Calculated properties

1. V7Ru (I4/mmm), (100) surface, 8.4 Å film: r²SCAN computed bandgap 0.00 eV
2. rhombohedral BaTiH4 (R-3m, no. 166), (11-20) face, 6.9 Å thick: HSE06 computed bandgap 0.00 eV
3. La4Au3Cu (Pmm2): BEEF-vdW computed bandgap 0.00 eV
4. tetragonal HfRhNiZn (I-4m2, no. 119): r²SCAN computed bandgap 0.00 eV
5. Ca2Cu2Si (C2/c), (010) surface, 11.0 Å film: r2SCAN+D3(BJ) computed bandgap 0.00 eV
6. trigonal Hg3In2GaTe3I3 (P31m, no. 157): RS-DDH computed bandgap 1.56 eV
7. Al2SeS2 (Cc): HSE06 computed bandgap 3.22 eV
8. orthorhombic TiV2Mn (Immm, no. 71): PBEsol+DMFT computed bandgap 0.00 eV
9. rhombohedral Ta7Ir6 (R-3m, no. 166): HSE06 computed bandgap 0.00 eV
10. monoclinic NaLiB12C2 (Pm, no. 6): HSE12s computed bandgap 2.18 eV
11. Pd2SeS3 (Pc), sheet, 2 layers: HSE06 computed bandgap 1.28 eV
12. tetragonal CoPdNi2 (I-4m2, no. 119), (100) face, 8.9 Å thick: HSE06 computed bandgap 0.00 eV